First-principles data

Compound, Space group, Functional, Result
NbSi, Cmcm, DFT (PBEsol), "DOS near EF (about ±0.2 eV) 0.556 states/eV per atom; mean Fermi velocity ⟨vF⟩ 5.058 10⁵ m/s; isotropically averaged Drude plasma energy 5.418 eV; bulk resistivity × MFP, directional mean 9.760 10⁻¹⁶ Ω m²"
AgNiSb2, P-3m1, AM05, DOS near EF (about ±0.2 eV) 0.353 states/eV per atom; mean Fermi velocity ⟨vF⟩ 7.589 10⁵ m/s
V2Ni2PtPd, Pmm2, DFT-LDA, DOS near EF (about ±0.2 eV) 0.855 states/eV per atom
Pb2Si, P3m1, WC, DOS near EF (about ±0.2 eV) 0.206 states/eV per atom